Calculated properties

a mean-field microkinetic model on optB88-vdW//rev-vdW-DF2 (worse than guessing on published processes) run on thermal ALD of Cu on Cu(111) from [Cu(iPr-amd)]2, then chd, doses: 10 Pa for 2 s then 100 Pa for 10 s, with 5 s purges, chd: 1,3-cyclohexadiene, iPr-amd: N,N'-diisopropylacetamidinate (remark: this model missed its lab check; the precursor already loosens a ligand as it lands; the model has no sink for the precursor's carbon, so any that stays limits growth; unlimited, CVD-like growth from an endless supply of gas) finished: net growth per cycle (GPC) of Cu at 100 °C = 17 atoms/nm², net growth per cycle (GPC) of Cu at 200 °C = 440 atoms/nm², net growth per cycle (GPC) of Cu at 300 °C = 8400 atoms/nm²